{"compound": "LaAlSi", "space_group": "I4₁md, No. 109", "method": "DFT (r2SCAN)", "total magnetic moment per atom [μB/atom]": 0.0}
{"compound": "Mg₂Si", "space_group": "Fm3̄m, No. 225", "method": "DFT (r2SCAN)", "total magnetic moment per atom [μB/atom]": 0.0}
{"compound": "NiPdF₄", "space_group": "P2₁/c, No. 14", "method": "DFT (r2SCAN)", "ρ_calc [g/cc]": 5.39, "E_hull (compound itself excluded from the hull) [meV per atom]": 12, "cohesive energy per atom [eV per atom]": 3.87}
{"compound": "GaHfN", "space_group": "P3m1, No. 156", "method": "DFT (r2SCAN)", "ρ_calc [g/cc]": 10.11, "E_hull (compound itself excluded from the hull) [meV per atom]": 227, "cohesive energy per atom [eV per atom]": 5.72, "electronic density of states at the Fermi level N(EF) [per eV per atom]": 0.27}
{"compound": "inverse spinel NiAl₂O₄", "space_group": "P4₁22, No. 91", "method": "DFT (PBEsol)", "maximum local moment m_max [μ_B]": 1.52, "magnetization [T]": 0.00, "energetic preference for ferromagnetism over the lowest-lying alternative ordering [meV per magnetic atom]": -14}
{"compound": "Cu6NiAl7Te14", "space_group": "P-4m2", "method": "DFT (r2SCAN)", "remark": "the magnetic order is undecided", "total magnetic moment per atom [μB/atom]": 0.0}
{"compound": "(001) LiMg₃Co₄Mn₈S₁₆ surface", "space_group": "P4̄m2, No. 115", "method": "DFT (r2SCAN)", "specific surface energy [J/m²]": 1.0}
{"compound": "Pt3Ge5", "space_group": "Pnma", "method": "DFT (r2SCAN)", "heat of formation [eV per atom]": -0.4}
{"compound": "Y₃ScP₄", "space_group": "C2/m, No. 12", "method": "DFT (r2SCAN)", "heat of formation [eV per atom]": -1.8}
{"compound": "BiInSe₃", "space_group": "P1, No. 1", "system": "without spin polarization", "method": "r2SCAN+rVV10", "ρ_calc [g/cc]": 6.71, "cohesive energy per atom [eV per atom]": 3.20}
{"compound": "LiTiO₂", "space_group": "Imma, No. 74", "method": "DFT (r2SCAN)", "ρ_calc [g/cc]": 4.14, "E_hull (compound itself excluded from the hull) [meV per atom]": 11, "cohesive energy per atom [eV per atom]": 5.85, "electronic density of states at the Fermi level N(EF) [per eV per atom]": 0.23, "expt.": "LiTiO2 (Fm-3m): density 3.8 g/cm³ (powder, cubic, disordered Li and Ti)"}
{"compound": "MgIn₂Ga", "space_group": "Pmm2, No. 25", "method": "DFT (r2SCAN)", "total magnetic moment per atom [μB/atom]": 0.0}
{"compound": "ordered Sr₀.₄Ca₀.₆O", "space_group": "C2/m, No. 12", "method": "DFT (r2SCAN)", "V/N [Å³ per atom]": 15}
{"compound": "LaTiSbS6", "space_group": "Cmc21", "method": "r2SCAN+rVV10", "V/N [Å³ per atom]": 22}
{"compound": "Ta₃C", "space_group": "P1̄, No. 2", "method": "DFT (r2SCAN)", "V/N [Å³ per atom]": 15}
{"compound": "LiCu₃Mn₅O₁₂", "space_group": "I2₁2₁2₁, No. 24", "method": "r2SCAN+U", "modulus of elasticity in shear [GPa]": 58, "Young's modulus of elasticity [GPa]": 156}
{"compound": "YPSe₃", "space_group": "Pnma, No. 62", "method": "r2SCAN+rVV10", "V/N [Å³ per atom]": 26}
{"compound": "ZrV₂O₅", "space_group": "C2/c, No. 15", "method": "r2SCAN+U", "ρ_calc [g/cc]": 4.97, "E_hull (compound itself excluded from the hull) [meV per atom]": 76}
{"compound": "Bi2Ni2S5", "space_group": "P21/m", "method": "r2SCAN+rVV10", "total magnetic moment per atom [μB/atom]": 0.0}
{"compound": "SrCaAlAsO₆", "space_group": "Cm, No. 8", "method": "hybrid DFT (HSE06)", "calculated energy gap [eV]": 3.8}
{"compound": "CuCoAuSe₃", "space_group": "R3m, No. 160", "method": "r2SCAN+rVV10", "V/N [Å³ per atom]": 19}
{"compound": "La₂CuGaO₆", "space_group": "R32, No. 155", "method": "r2SCAN+U", "modulus of elasticity in shear [GPa]": 78, "Young's modulus of elasticity [GPa]": 204}
{"compound": "In4AlN5", "space_group": "I-4m2", "method": "DFT (r2SCAN)", "ρ_calc [g/cc]": 6.33, "E_hull (compound itself excluded from the hull) [meV per atom]": 288, "cohesive energy per atom [eV per atom]": 3.83, "electronic density of states at the Fermi level N(EF) [per eV per atom]": 0.03}
{"compound": "Fe₄N", "space_group": "P4̄m2, No. 115", "method": "DFT (r2SCAN)", "μ_0M (r2SCAN) [T]": 0.00}
{"compound": "FeAl₄", "space_group": "Pmmn, No. 59", "method": "DFT (r2SCAN)", "total magnetic moment per atom [μB/atom]": 0.0}
{"compound": "LaNi₆Cr₇O₁₈", "space_group": "R3̄, No. 148", "method": "hybrid DFT (HSE06)", "heat of formation [eV per atom]": -2.1}
{"compound": "Li2Co2Rh2Ga5", "space_group": "Cmcm", "method": "DFT (PBEsol)", "compression modulus [GPa]": 141}
{"compound": "CaCu₃O₄", "space_group": "Pm3̄n, No. 223", "method": "r2SCAN+U", "remark": "not an altermagnet", "current spin polarization along the optimal direction [%]": 0.00, "largest altermagnetic band splitting [eV]": 0.00, "average AM spin splitting [eV]": 0.000}
{"compound": "V₇Mn₈Si", "space_group": "Pm3̄m, No. 221", "method": "DFT (r2SCAN)", "V/N [Å³ per atom]": 13}
{"compound": "CuRuO₃", "space_group": "Im3̄, No. 204", "method": "r2SCAN+U", "maximum local moment m_max [μ_B]": 1.11, "magnetization [T]": 0.35, "absolute value of the spin polarization at EF [%]": 100}
{"compound": "CoPdGe₂", "space_group": "P2₁/m, No. 11", "method": "DFT (r2SCAN)", "heat of formation [eV per atom]": -0.2}
{"compound": "MnGeSiO₆", "space_group": "Pmn2₁, No. 31", "method": "r2SCAN+U", "ρ_calc [g/cc]": 5.30, "E_hull (compound itself excluded from the hull) [meV per atom]": 71}